Crystal; System; Method; Remark; Adsorption energy (negative if bound) [eV]
BuPO3H2 adsorbed on amorphous SiO2 with 4.1 F per nm²; molecular adsorption, coverage 0.69 nm⁻²; RPBE-D3//r2SCAN+rVV10; "not checked against measurements; one small patch, and a learned potential made the glass; the surface is metastable, as it has a lower form"; -0.89